| Compound | Symmetry | Case | Method | Remark | Result |
|---|---|---|---|---|---|
| Mg$_5$Zn$_2$O$_7$ | C2/m | biaxial ε$_∥$ = +1.5%, (100) plane | GGA-PBEsol | doubtful | hole eff. mass (directional harmonic avg.) 1.396 m_e |
| CdZn$_3$O$_4$ | Amm2 | +1% biaxial (001) strain at constant perpendicular cell length | vdW-DF2 | - | hole eff. mass (directional harmonic avg.) 0.245 m_e |
| Cd3Zn3S5Se | P3m1 | +2% uniaxial strain along [11-20] | DFT-LDA | - | hole eff. mass (directional harmonic avg.) 0.303 m_e; energy relative to the unstrained structure 1.764 meV/atom; applied uniaxial stress (σ > 0 for tension) 1.288 GPa |
| GeC$_4$Si$_3$ | P3m1 | - | GGA-PBE | - | hole eff. mass (directional harmonic avg.) 0.608 m_e |